DFT results

1. amorphous In-Ga-Zn-O (In:Ga:Zn = 1:3:6), Ga atom (bonded to 4 O; 2.75 Å from the defect) at interstitial H (charge -1; as H on metal; nearest metals Zn at 1.7 Å, Ga at 1.9 Å, Ga at 2.8 Å, In at 2.8 Å and Zn at 2.9 Å): LAK on r²SCAN geometries (remark: such values missed their lab check; a learned potential made the glass; usually not the lowest form at this charge) quadrupole coupling C_Q of ⁷¹Ga 21.0 MHz
2. H-covered Si(111) with one adatom bound to each topmost Si, etch step (*Si)SiI3 + HI(g) → *SiH + SiI4(g) (HI breaking the last Si-Si back bond; once the site has reacted with 2 HI), in-plane cell area of 1.15 nm²: HSE06-D3(BJ)//r²SCAN+rVV10 with a ωB97M-V cluster correction (remark: r2SCAN+rVV10 missed its lab check on barriers; a lower path may exist; other bonds change too) activation barrier (from the adsorbed state) 1.92 eV, transition-state energy (relative to the separated reactants) 1.63 eV, overall barrier (largest rise from any state to a later one, desorption included) 1.92 eV
3. single Pd adatom on β-Si3N4(10-10) with 4.5 NH2 and 4.5 NH per nm², unreacted adsorbed state: DFT (PBEsol) (remark: the same calculation in r2SCAN+rVV10 missed its lab check; may include a change of the surface itself) binding energy against the free atom (positive if bound) 2.08 eV
4. TiSi (Pnma), freestanding 1.75-nm-thick (001)-oriented thin film, film of 28 atomic layers at 300 K, two Si/Ti surface layers, each 1.13 Å from the adjacent Si/Ti layer as cleaved, current flow parallel to [010]: RPBE on rescaled r²SCAN geometries (remark: not checked against measurements) ballistic conductance per width 5.42 G₀/nm, ballistic conductance per cross-sectional area 0.238 ×10¹⁵ S/m², ratio to the bulk's ballistic conductance per area 0.943, ratio to the bulk's conductivity (at the same constant relaxation time) 0.613
5. amorphous InGaZnO₄ quenched at 3 K/ps, Ga atom (neighbours O at 1.85, 1.88, 1.92, 1.94 and 2.23 Å; nearest metal Zn at 2.91 Å; 2.34 Å from the defect) at an O vacancy (charge +2; the missing O was bonded to 2 In and 1 Ga; nearest metals Ga at 2.3 Å, In at 2.5 Å, Zn at 2.6 Å, In at 2.9 Å and Zn at 3.2 Å): LAK ΔSCF on r²SCAN geometries (remark: not checked against measurements; a learned potential made the glass; includes a lasting rearrangement of the glass; without the cell's charged background, about 0.2 eV higher per unit of positive charge) core-level Ga 2p binding-energy shift (relative to its element's mean in the defect-free film) 0.37 eV
6. BP (F-43m) with C replacing 1.56% of the B atoms (6.7×10²⁰ cm⁻³), neutral dopants in a periodic supercell, undoped r2SCAN lattice parameters, without SOC: HSE06 on r²SCAN geometries (remark: not checked against measurements; the mass is rough, as the band is strongly mixed) band velocity relative to the undoped band's (corrected for the array's band folding, at the Fermi surface) 1.02
7. initially bare tetragonal SrTiO3(001), SrO-ended, after replacing 5.0 O per nm² by S, cell area 1.21 nm²: r²SCAN+rVV10 mean Bader charge (added S bonded to 4 Sr and 1 Ti) -1.36 e, mean S-Ti bond length (added S bonded to 4 Sr and 1 Ti) 2.607 Å, mean S-Sr bond length (added S bonded to 4 Sr and 1 Ti) 2.859 Å
8. V_Ga near the interface of SiO₂ on polar Al₀.₂₅Ga₀.₇₅N surfaces, 5.8 Å into the Al0.25Ga0.75N from interface 1, the metal face, (0001), of Al0.25Ga0.75N against SiO2, at a site bonded to 4 N, Fermi level at the VBM of Al0.25Ga0.75N, against α-Ga: r2SCAN meta-GGA (remark: one site in one model; the defect moves or rebonds away from this site; not converged with the cell's size; not checked against measurements) formation energy (charge +2) 6.83 eV
9. HfZrO4 (Pc), Al on Zr's site next to Ta on Hf's site, polar orthorhombic phase, Hf and Zr in alternate (001) planes, charge -1, spin 1/2, about C1 symmetry, nucleus: O with 2 Zr at 2.10 to 2.22 Å, 1 Ta at 2.16 Å and 1 Hf at 2.25 Å, 2.16 Å from the atom with the most spin: DD-PBE0 on HSE06 geometries isotropic ¹⁷O hyperfine coupling a 0.26 MHz, axial ¹⁷O hyperfine coupling b (A∥ = a + 2b) -4.58 MHz, quadrupole coupling eQVzz/h of ¹⁷O -1.90 MHz, net spin on the atom (in its Voronoi cell) 0.042 electrons
10. the gas-phase oxidative addition IrCp + CH4 → IrH(CH3)Cp: r²SCAN-D4//ωB97X-D3(BJ) (remark: the same calculation in ωB97M-V missed its lab check on activation energies; DFT didn't confirm the whole path; strong spin-orbit coupling is left out) transition-state enthalpy at 298 K (relative to the separated reactants, triplet path, step 2 of 2) -82.9 kJ/mol
11. α-cristobalite SiO₂(101) with 4.9 F atoms per nm², etch step (*O)SiF3 + F(g) → *O• + SiF4(g) (F• breaking the last Si-O back bond, from the Si side; once the site has reacted with 2 HF), cell area 1.63 nm²: r²SCAN+rVV10 zero-point correction to the activation barrier (from the adsorbed state) -0.02 eV, zero-point correction to the transition-state energy (relative to the separated reactants) 0.00 eV, zero-point correction to the adsorption energy before reaction 0.02 eV, zero-point correction to the reaction energy (from the separated reactants to the separated products) 0.00 eV
12. O vacancy close to the interface of a HfO₂/SiO₂ gate stack on Si₀.₇₅Ge₀.₂₅(001) biaxially strained to match Si, 2.6 Å into the amorphous SiO2 from interface 1, the upper (001) face of Si0.75Ge0.25 against SiO2, total charge 0, reaction: among the atoms of Si-Si + a free H atom, a step that breaks Si-H and forms Si-Si and Si-H: RPBE (remark: one path at one site in one model; the start was held apart, and is no minimum; not checked against measurements) reaction energy (final less initial state) -2.05 eV